| compound | symmetry | case | functional | result |
|---|---|---|---|---|
| ScCo2C | No. 180 | under 7.5 GPa | r²SCAN | density of states within about 0.4 eV of the Fermi level 0.788 states/eV per atom |
| SrIrRhO6 | P312 | - | optB88-vdW | density of states within about 0.4 eV of the Fermi level 0.683 states/eV per atom; spin polarisation near the Fermi level 8.14 %; largest spin moment on one atom 0.726 μB |
| MnFe5Ni2 | P42/mmc | - | SOGGA | density of states within about 0.4 eV of the Fermi level 1.243 states/eV per atom; spin polarisation near the Fermi level -33.42 %; largest spin moment on one atom 2.675 μB |
| Ga6AlAsSb6 | No. 160 | (0001) plane strained biaxially by +1% | PBEsol | density of states within about 0.4 eV of the Fermi level 0.061 states/eV per atom; energy relative to the unstrained cell 1.876 meV/atom; mean in-plane stress, positive in tension 1.144 GPa |
| LuPdAl | No. 62 | +1.5% [001] uniaxial strain | PBEsol | density of states within about 0.4 eV of the Fermi level 0.476 states/eV per atom; energy relative to the unstrained cell 1.088 meV/atom; uniaxial stress, positive in tension 1.243 GPa |
| In3AsSb2 | No. 164 | +0.8% [0001] uniaxial strain | HSE06 | density of states within about 0.4 eV of the Fermi level 0.429 states/eV per atom |
| Hf4VSSe9 | P3m1 | on the lattice of Hf4ZrSSe9 | HSE06+D3(BJ) | density of states within about 0.4 eV of the Fermi level 0.135 states/eV per atom; spin polarisation near the Fermi level 53.85 %; largest spin moment on one atom 1.752 μB |
| MgMnCu4Zn2 | No. 123 | - | r²SCAN | density of states within about 0.4 eV of the Fermi level 0.306 states/eV per atom; largest spin moment on one atom 3.936 μB |
| Ni5In2 | No. 66 | (001) plane strained biaxially by +1.5% | r²SCAN | density of states within about 0.4 eV of the Fermi level 0.982 states/eV per atom; energy relative to the unstrained cell 4.862 meV/atom; mean in-plane stress, positive in tension 3.686 GPa |
| PdSn3P4 | No. 38 | - | BEEF-vdW | density of states within about 0.4 eV of the Fermi level 0.288 states/eV per atom |
| WNi2Si3 | No. 26 | - | LDA | density of states within about 0.4 eV of the Fermi level 0.258 states/eV per atom |
| CoPt3Ni12 | No. 123 | - | TM | density of states within about 0.4 eV of the Fermi level 1.279 states/eV per atom; spin polarisation near the Fermi level -61.80 %; largest spin moment on one atom 1.886 μB |